Simulation summary

| formula | case | functional | remark | result |
|---|---|---|---|---|
| InGaZnO₄ (amorphous, bare surface) | surface Zn atom (bonded to 3 O, and to F of the adsorbate; 1.6 Å below the adsorbate-free surface's top heavy atom) beside intact adsorbed WF6, coverage 0.86 per nm² | PBEsol ΔSCF on r²SCAN+rVV10 geometries | its lab check passed, but had no case like this; one small patch, and a learned potential made the glass; partly dissociated, with a bond stretched by over 18%; a bond of the surface opens | Zn 2p3/2 core-level shift with respect to the substrate line 0.43 eV |
| hydroxylated wurtzite ZnO(0001) (5.6 bridging OH/nm²) | surface Zn atom (bonded to 3 O, and to C of the adsorbate; 1.1 Å below the adsorbate-free surface's top heavy atom) beside reacted GaMe3 (split into C2H6Ga (on O) and CH3 (on Zn)), coverage 0.92 per nm² | HSE06 ΔSCF on r²SCAN+rVV10 geometries | its lab check passed, but had no case like this; the slab has an unscreened polarization field; the slab's own field lowers the top's lines by roughly 0.2 eV against the substrate's; other products may be lower | Zn 2p3/2 core-level shift with respect to the substrate line -0.32 eV |
| bare (110) face of RuAl | Zn atom (bonded to 2 C, and to 2 Ru of the surface) of intact adsorbed ZnMe2, coverage 1.00 per nm² | PBEsol ΔSCF on r²SCAN+rVV10 geometries | not checked against measurements; at best metastable, as a reacted form is lower | core-level Zn 2p3/2 binding-energy shift (relative to Zn bonded to 2 C in gaseous ZnMe2, after adding the adsorbate-free surface's work function) -2.56 eV |
| bare Mo(110) slab | Zn atom (in C2H5Zn; bonded to C, and to 3 Mo of the surface) of the adsorbed product of the step ZnEt2 → ZnEt* + Et*, coverage 0.89 per nm² | RPBE ΔSCF on r²SCAN+rVV10 geometries | not checked against measurements; the product may have lower forms | core-level Zn 2p3/2 binding-energy shift (relative to Zn bonded to 2 C in gaseous ZnEt2, after adding the adsorbate-free surface's work function) -2.84 eV |